Simulation summary

At the r²SCAN+rVV10 level, Ta3V3Se4 (Amm2) shows a mean distance from V to its 10 nearest neighbours of 2.788 Å.